Simulation summary

EuCsBr3 (001) surface (space group Pnma, no. 62), terminated by 2 Br over Br
functional: r2SCAN+rVV10
site-projected magnetic moment of the outermost Eu atoms: 6.88 μB

Sr5Co2N4 (space group P4/ncc), (110) surface, ending in half a plane of Sr over CoN2
functional: r²SCAN
site-projected magnetic moment of the outermost Co atoms: 2.03 μB

MoMgLa2O6 (1-11) surface (space group P-1, no. 2), terminated by 2 O over O
functional: r2SCAN+U
site-projected magnetic moment of the outermost Mo atoms: 0.93 μB

VMg3O4 (10-1) surface (space group P2/c, no. 13), terminated by VMg3O4 over VMg3O4
functional: r2SCAN+U
site-projected magnetic moment of the outermost V atoms: 2.22 μB